Crystal; Space group; Functional; avg. NN distance at the Ta site (7 neighbors) [Å]
monoclinic HfW2TaSi4; Pm; r²SCAN; 2.669
monoclinic TaTi3Si4; Pm; PBE; 2.653